First-principles data

crystal; method; remark; reaction enthalpy at 298 K [kJ/mol]
gas-phase reaction CH3N(CH3)CH2CH2NCH2 → HN(CH3)2 + CH2CHNCH2; RPBE//PBE0-D3(BJ); not checked against measurements; 19.2